Computed values

Q: What does DFT-PBEsol give for GaTaO4 (C2/m)?
A: The ⟨ε_∞⟩ is 4.276 and the direction-averaged n(0) is 2.068.

Q: What does r²SCAN+D3(BJ)-ATM give for ordered Cs0.5Rb2.5CO3F (Pm)?
A: The ⟨ε_∞⟩ is 2.347 and the direction-averaged n(0) is 1.532.

Q: What does DFT-PBEsol give for Li2InRhO4 (P2/m) (remark: doubtful)?
A: The ⟨ε_∞⟩ is 5.462 and the direction-averaged n(0) is 2.337.

Task: estimate the DFT-PBEsol result for ordered Mg2Si0.5Ge0.5O4 (P3m1).
Answer: ⟨ε_∞⟩ 3.007, average κ_L at 300 K 5.919 W/m-K, κ_ph(300 K) perpendicular to the c axis 4.463 W/m-K, lattice thermal conductivity parallel to c (300 K) 8.832 W/m-K, lattice thermal conductivity (κ_xx + κ_yy + κ_zz)/3 at 300 K with one isotope per element 6.014 W/m-K and direction-averaged n(0) 1.734

Task: estimate the r²SCAN+D3(BJ) result for FrAuS (Cmcm).
Answer: ⟨ε_∞⟩ 4.274 and direction-averaged n(0) 2.067

Q: What does DFT-r2SCAN give for InGaTeS5 (P1)?
A: The ⟨ε_∞⟩ is 5.638 and the direction-averaged n(0) is 2.374.

Q: What does r²SCAN+D4 give for Mg2SiO4 (P-3m1) (+3.6% uniaxial strain along [11-20])?
A: The ⟨ε_∞⟩ is 2.700 and the direction-averaged n(0) is 1.643.
In the lab, unstrained Mg2SiO4 (forsterite) shows a refractive index of 1.65 (at 589 nm, mean of principal indices).

Q: What does r²SCAN+D3(BJ) give for RbNaMgO2 (C2/c) (at 15 GPa)?
A: The ⟨ε_∞⟩ is 2.881 and the direction-averaged n(0) is 1.697.

Q: What does DFT-PBEsol give for K3Rh3TeSe5 (Cm) (remark: doubtful)?
A: The ⟨ε_∞⟩ is 13.30 and the direction-averaged n(0) is 3.647.

Q: What does r²SCAN+D3(BJ)-ATM give for ordered MgZn0.5Cd0.5PtO4 (Imm2)?
A: The ⟨ε_∞⟩ is 4.936 and the direction-averaged n(0) is 2.222.

Task: estimate the DFT-r2SCAN result for Hf2ZrS6 (Cm).
Answer: ⟨ε_∞⟩ 8.662 and direction-averaged n(0) 2.943

Q: What does r²SCAN+D3(BJ)-ATM give for rutile TiO2?
A: The ⟨ε_∞⟩ is 6.989, the direction-averaged n(0) is 2.644 and the optical birefringence (extraordinary minus ordinary) is 0.224.
When it is measured, the electronic permittivity is 7.33 (rutile, low temperature), the refractive index is 2.6 (rutile, single crystal, at 1000 nm) and the size of the birefringence is 0.287 (rutile, at 589 nm).

Task: estimate the DFT-PBEsol result for KRbRuS2Cl4 (I-4m2) (remark: doubtful).
Answer: ⟨ε_∞⟩ 8.910 and direction-averaged n(0) 2.985

Q: What does DFT (LDA) give for Cu2ZnCl4 (I-42m) (remark: doubtful)?
A: The ⟨ε_∞⟩ is 4.147 and the direction-averaged n(0) is 2.037.

Q: What does AK13 give for TiIrCdAl (F-43m) (remark: doubtful)?
A: The ⟨ε_∞⟩ is 26.45 and the direction-averaged n(0) is 5.143.

Q: What does DFT-PBEsol give for Na3AlAsP (C2/m) (remark: doubtful)?
A: The ⟨ε_∞⟩ is 7.189 and the direction-averaged n(0) is 2.681.

Q: What does DFT-PBEsol give for Ca2PtH4 (I4/mmm) (remark: doubtful: the k-mesh, or the interpolation on it, may be too coarse)?
A: The ⟨ε_∞⟩ is 39.64.

Q: What does EV93 give for RbScTe2 (P63/mmc) (+1.6% biaxial strain in the (0001) plane)?
A: The ⟨ε_∞⟩ is 7.115 and the direction-averaged n(0) is 2.667.

Task: estimate the DFT-r2SCAN result for CsRbLi2Hg2Se4 (Cmm2) (on the lattice of CsRbLi2Hg2Te4).
Answer: ⟨ε_∞⟩ 3.855 and direction-averaged n(0) 1.964

Q: What does DFT-PBEsol give for BeZn3Te4 (P-43m)?
A: The ⟨ε_∞⟩ is 8.592, the direction-averaged n(0) is 2.931 and the optical birefringence (extraordinary minus ordinary) is 0.000.

Q: What does DFT-PBEsol give for CdS (R3m) (remark: doubtful)?
A: The ⟨ε_∞⟩ is 6.296 and the direction-averaged n(0) is 2.509.
As measured, CdS (wurtzite, P63mc) has an electronic permittivity of 5.2 (298 K) and a refractive index of 2.529.

Q: What does DFT-PBEsol give for SrSnS2 (R-3m) (remark: doubtful)?
A: The ⟨ε_∞⟩ is 8.239 and the direction-averaged n(0) is 2.870.

Q: What does DFT-PBEsol give for LiScTe2 (P-3m1) (remark: doubtful)?
A: The ⟨ε_∞⟩ is 12.77 and the direction-averaged n(0) is 3.573.

Q: What does DFT-PBEsol give for ordered Cs0.5Rb1.5TlInTe2 (Pm)?
A: The ⟨ε_∞⟩ is 7.426 and the direction-averaged n(0) is 2.725.